Calculated properties

We ran PBE on a free-standing 2D crystal of PbZnTe2 (both in-plane lattice constants changed by -0.5%) and found that its average nearest-neighbor distance is 2.805 Å, its thickness excluding van der Waals radii is 5.288 Å, its d_min(Te–first shell) is 2.598 Å and its maximum first-shell bond length around tellurium is 3.016 Å.
When rhombohedral CrFe3O6 (R3) ((0001) biaxial strain, ε∥ = +2%, ε⊥ = 0) is calculated with PBE, the average nearest-neighbor distance is 1.960 Å, the d_min(Cr–first shell) is 1.961 Å and the maximum first-shell bond length around chromium is 2.024 Å.
When monoclinic InGaTe3 (Cc) (in the unit cell of InSbTe3) is calculated with PBE, the average nearest-neighbor distance is 2.688 Å and the average Ga-site bond length (5 nearest neighbors) is 2.914 Å.
When orthorhombic PbTiO3 (Amm2) (in the unit cell of BaTiO3) is calculated with PBEsol, the average nearest-neighbor distance is 1.985 Å and the average Pb-site bond length (12 nearest neighbors) is 2.854 Å.
When trigonal ordered Zr0.5Ti0.5N (P3m1) ((0001) biaxial strain, ε∥ = +1%, ε⊥ = 0) is calculated with LDA, the average nearest-neighbor distance is 2.179 Å, the d_min(Zr–first shell) is 2.243 Å and the maximum first-shell bond length around zirconium is 2.253 Å.
When zinc-blende GaSb (under uniaxial strain of +3% in the [001] direction, other dimensions fixed) is calculated with PBEsol, the average nearest-neighbor distance is 2.673 Å, the d_min(Sb–first shell) is 2.673 Å and the maximum first-shell bond length around antimony is 2.673 Å.
We ran PBE on SnSiO4 (C2221) (on the lattice of GeSiO4) and found that its average nearest-neighbor distance is 1.691 Å and its average Sn-site bond length (4 nearest neighbors) is 1.955 Å.
We ran PBE+D3(BJ) on In4TeSe2S (P3m1) and found that its average nearest-neighbor distance is 2.680 Å, its unit-cell edge length a is 4.071 Å, its unit cell dimension c is 16.77 Å and its average In-site bond length (4 nearest neighbors) is 2.710 Å.
We ran PBEsol on YCo3 (R-3m) (-2.4% biaxial strain in the (0001) plane, other dimensions held) and found that its average nearest-neighbor distance is 2.477 Å, its d_min(Y–first shell) is 2.754 Å and its maximum first-shell bond length around yttrium is 3.351 Å.
When tetragonal Ba2PbSnO6 (P4/mmm) (in the unit cell of Sr2PbSnO6) is calculated with PBE, the average nearest-neighbor distance is 2.249 Å and the average Ba-site bond length (12 nearest neighbors) is 2.971 Å.
When hexagonal YGa2 (P6/mmm) (under uniaxial strain of +3% in the [0001] direction, other dimensions fixed) is calculated with r2SCAN, the average nearest-neighbor distance is 2.678 Å.
We ran PBE on rock-salt CuO (in the unit cell of NiO) (remark: doubtful) and found that its average nearest-neighbor distance is 2.106 Å and its average Cu-site bond length (6 nearest neighbors) is 2.106 Å.
When ZrSi3O8 (P3m1) (on the lattice of GeSi3O8) is calculated with PBEsol, the average nearest-neighbor distance is 1.587 Å and the average Zr-site bond length (4 nearest neighbors) is 1.851 Å.
We ran PBE on monoclinic Co2Ni3CuAl6 (Cm) (under uniaxial strain of -4.5% in the [001] direction, other dimensions fixed) and found that its average nearest-neighbor distance is 2.392 Å, its d_min(Cu–first shell) is 2.409 Å and its maximum first-shell bond length around copper is 2.900 Å.
We ran PBEsol on monoclinic Ag2CO3 (C2/m) (in the unit cell of Na2CO3) and found that its average nearest-neighbor distance is 1.651 Å and its average distance from the Ag site to its first coordination shell is 2.724 Å.
When delafossite YCuO2 (R-3m) (under uniaxial strain of +1% in the [0001] direction, other dimensions fixed) is calculated with PBEsol, the average nearest-neighbor distance is 1.932 Å, the d_min(Cu–first shell) is 1.817 Å and the maximum first-shell bond length around copper is 1.817 Å.
When cubic BaPtGe (P213) (in the unit cell of BaPtSi) is calculated with PBE, the average nearest-neighbor distance is 2.696 Å and the average Ge-site bond length (3 nearest neighbors) is 2.426 Å.
We ran r2SCAN on orthorhombic ordered Sn0.25Ge0.25Si0.5O2 (Immm) (under uniaxial strain of +2% in the [100] direction, other dimensions fixed) and found that its average nearest-neighbor distance is 1.833 Å, its d_min(Ge–first shell) is 1.882 Å and its maximum first-shell bond length around germanium is 1.997 Å.
When rhombohedral InGaZnO4 (R3m) ((0001) biaxial strain, ε∥ = +2.4%, ε⊥ = 0) is calculated with PBEsol, the average nearest-neighbor distance is 2.014 Å, the d_min(O–first shell) is 1.962 Å and the maximum first-shell bond length around oxygen is 2.232 Å.
When W3Hf4MoSi8 (Pm) (on the lattice of W3Ti4MoSi8) is calculated with PBEsol, the average nearest-neighbor distance is 2.469 Å and the average Hf-site bond length (7 nearest neighbors) is 2.614 Å.
When trigonal Ti3CN2 (P-3m1) ((0001) biaxial strain, ε∥ = +1.6%, ε⊥ = 0) is calculated with PBE, the average nearest-neighbor distance is 2.149 Å, the d_min(Ti–first shell) is 2.144 Å and the maximum first-shell bond length around titanium is 2.188 Å.
We ran PBEsol on tetragonal PbVO2Se (P4/mmm) (in the unit cell of PbZrO2Se) and found that its average nearest-neighbor distance is 2.369 Å and its average V-site bond length (4 nearest neighbors) is 2.069 Å.
We ran PBEsol on trigonal InSc2N3 (P-3m1) (in the unit cell of YSc2N3) and found that its average nearest-neighbor distance is 2.284 Å and its average In-site bond length (6 nearest neighbors) is 2.347 Å.
We ran PBEsol on orthorhombic ordered Cd0.4Hg0.6Se0.4Te0.6 (Imm2) ((001) biaxial strain, ε∥ = +3%, ε⊥ = 0) and found that its average nearest-neighbor distance is 2.782 Å, its d_min(Se–first shell) is 2.724 Å and its maximum first-shell bond length around selenium is 2.756 Å.
We ran PBEsol on tetragonal AuBi (P4/mmm) (remark: doubtful) and found that its average nearest-neighbor distance is 3.117 Å.
When orthorhombic Cr2PBr2I (Pmm2) (under +1.5% shear between [100] and [001]) is calculated with rev-vdW-DF2, the average nearest-neighbor distance is 2.490 Å, the d_min(P–first shell) is 2.334 Å and the maximum first-shell bond length around phosphorus is 2.336 Å.
When a free-standing 2D crystal of TaSnS2Se2 (both in-plane lattice constants changed by +1.6%) is calculated with LDA, the average nearest-neighbor distance is 2.501 Å, the thickness excluding van der Waals radii is 3.008 Å, the d_min(S–first shell) is 2.409 Å and the maximum first-shell bond length around sulfur is 2.747 Å.
We ran PBEsol on anatase (TiO2) ((001) biaxial strain, ε∥ = +3%, ε⊥ = 0) and found that its average nearest-neighbor distance is 1.980 Å, its d_min(O–first shell) is 1.980 Å and its maximum first-shell bond length around oxygen is 1.984 Å.
We ran rev-vdW-DF2 on rhombohedral AlPbTe (R-3m) (in the unit cell of GaPbTe) and found that its average nearest-neighbor distance is 2.736 Å and its average Al-site bond length (4 nearest neighbors) is 2.718 Å.
When rhombohedral ZrTi4Nb3N8 (R3m) (under uniaxial strain of +3% in the [0001] direction, other dimensions fixed) is calculated with LDA, the average nearest-neighbor distance is 2.143 Å, the d_min(N–first shell) is 2.104 Å and the maximum first-shell bond length around nitrogen is 2.255 Å.
When Fe3CoPd2 (P3m1) (on the lattice of Fe3CoMn2) is calculated with PBEsol, the average nearest-neighbor distance is 2.315 Å and the average Pd-site bond length (12 nearest neighbors) is 2.499 Å.
When Ni3Au3Sn2 (Pm) (on the lattice of Ni3Cu3Sn2) is calculated with PBE, the average nearest-neighbor distance is 2.611 Å and the average Au-site bond length (12 nearest neighbors) is 2.699 Å.